Calculated properties

| crystal | space group | system | theory | result | experimental value |
|---|---|---|---|---|---|
| O5Sr4V | R-3m, No. 166 | - | r2SCAN+U+rVV10 | density 5.24 g/cm³; energy above competing phases 91 meV/atom | - |
| LaNi2Si2 | I4/mmm, No. 139 | - | PBE | density 6.31 g/cm³; energy above competing phases -50 meV/atom; cohesive energy 5.35 eV/atom; states at Fermi level 0.77 per eV per atom | - |
| AgAuF6 | I41/acd | - | r2SCAN+rVV10 | density 6.60 g/cm³; energy above competing phases 13 meV/atom; cohesive energy 2.74 eV/atom | - |
| BeHfSi | P6_3/mmc, No. 194 | - | r2SCAN | density 8.52 g/cm³; energy above competing phases -89 meV/atom; cohesive energy 5.63 eV/atom; states at Fermi level 0.119 per eV per atom | - |
| AsCV3 | Pnma, No. 62 | - | r2SCAN | density 6.61 g/cm³; energy above competing phases 103 meV/atom; cohesive energy 5.42 eV/atom; states at Fermi level 0.71 per eV per atom | - |
| As3Ba2Be2Sb | Imm2, No. 44 | - | PBE | density 5.44 g/cm³; energy above competing phases 11 meV/atom; cohesive energy 3.50 eV/atom; states at Fermi level 0.04 per eV per atom | - |
| CuGe2LaPt | P4/nmm, No. 129 | - | PBE | density 9.33 g/cm³; energy above competing phases -6 meV/atom; cohesive energy 4.92 eV/atom; states at Fermi level 0.36 per eV per atom | - |
| BBe3Pd | R3m, No. 160 | - | r2SCAN | density 4.88 g/cm³; cohesive energy 4.37 eV/atom; states at Fermi level 0.15 per eV per atom | - |
| Be2Co3Lu | P6/mmm, No. 191 | - | PBE | density 8.52 g/cm³; energy above competing phases -1 meV/atom; cohesive energy 4.73 eV/atom; states at Fermi level 1.19 per eV per atom | - |
| F6KSb | P4_2/mcm, No. 132 | - | r2SCAN+rVV10 | density 3.56 g/cm³; energy above competing phases 16 meV/atom; cohesive energy 3.93 eV/atom | F6KSb (cubic, Ia-3): density = 3.457 g/cm³ |
| K2Pt | Fm-3m, No. 225 | - | r2SCAN | density 4.22 g/cm³; cohesive energy 2.49 eV/atom | - |
| Cl6Cs2MnSn | Fm-3m, No. 225 | - | r2SCAN+U | density 3.55 g/cm³; energy above competing phases 18 meV/atom | - |
| Cs2ZnSnTe4 | I-42m | - | r2SCAN | density 5.09 g/cm³; energy above competing phases 10 meV/atom; cohesive energy 2.69 eV/atom | - |
| Mn2Sn | P6_3/mmc, No. 194 | - | r2SCAN | density 7.13 g/cm³; energy above competing phases 45 meV/atom; cohesive energy 3.25 eV/atom; states at Fermi level 0.51 per eV per atom | - |
| AsF6Na3 | C2/m, No. 12 | - | r2SCAN | density 3.00 g/cm³; energy above competing phases 31 meV/atom; cohesive energy 3.80 eV/atom | - |
| AgMnO2 | C2/m, No. 12 | - | PBE | density 6.29 g/cm³; energy above competing phases 143 meV/atom; cohesive energy 4.28 eV/atom | - |
| In2Zr | I4_1/amd, No. 141 | nonmagnetic calculation | PBE | density 7.88 g/cm³; cohesive energy 3.89 eV/atom; states at Fermi level 0.39 per eV per atom | - |
| Bi2Cs2Pd | Cmcm, No. 63 | - | PBE | density 6.07 g/cm³; energy above competing phases -51 meV/atom; cohesive energy 2.45 eV/atom | - |
| Mn2O6Pt | C2/m, No. 12 | - | r2SCAN | density 7.59 g/cm³; energy above competing phases 16 meV/atom; cohesive energy 4.77 eV/atom; states at Fermi level 0.03 per eV per atom | - |
| CrNaTe2 | P-3m1, No. 164 | - | r2SCAN+rVV10 | density 5.30 g/cm³; energy above competing phases -52 meV/atom; cohesive energy 3.23 eV/atom | - |
| AgCo3CrSe5 | Pm, No. 6 | - | r2SCAN | density 5.68 g/cm³; cohesive energy 3.71 eV/atom | - |
| BeNiO3 | P63/m | - | r2SCAN | density 4.12 g/cm³; energy above competing phases 223 meV/atom; cohesive energy 4.90 eV/atom | - |
| AgLuSn2 | P4/mmm, No. 123 | - | r2SCAN | density 9.54 g/cm³; energy above competing phases 73 meV/atom; cohesive energy 3.77 eV/atom; states at Fermi level 0.40 per eV per atom | - |
| Cs3RbO2 | R-3m | - | r2SCAN+rVV10 | density 4.60 g/cm³; energy above competing phases 16 meV/atom; cohesive energy 2.64 eV/atom | - |
| FeCrO4 | I41md | - | r2SCAN+U | density 4.92 g/cm³; states at Fermi level 0.213 per eV per atom | - |
| La2V2O3Se2 | I4/mmm | - | r2SCAN | density 6.29 g/cm³; energy above competing phases -4 meV/atom; cohesive energy 6.05 eV/atom | - |
| Hf2O3Se | P2_1, No. 4 | - | r2SCAN+rVV10 | density 9.22 g/cm³; cohesive energy 7.22 eV/atom | - |
| CuFePbS3 | Cc, No. 9 | - | r2SCAN | density 5.29 g/cm³; energy above competing phases 80 meV/atom; cohesive energy 3.88 eV/atom | - |
| PbTe2Tl2 | R-3m, No. 166 | - | r2SCAN+rVV10 | density 8.40 g/cm³; energy above competing phases 28 meV/atom; cohesive energy 2.95 eV/atom | - |
| Ac2MgSb4 | Pm, No. 6 | - | r2SCAN+rVV10 | density 6.97 g/cm³; energy above competing phases 7 meV/atom; cohesive energy 3.92 eV/atom; states at Fermi level 0.14 per eV per atom | - |
| Cd3Cs2Pb | P6_3/mmc, No. 194 | - | r2SCAN | density 6.27 g/cm³; energy above competing phases 117 meV/atom; states at Fermi level 0.52 per eV per atom | - |
| Al4CaNa | F-43m, No. 216 | - | PBE | density 2.24 g/cm³; energy above competing phases 32 meV/atom; cohesive energy 2.92 eV/atom; states at Fermi level 0.63 per eV per atom | - |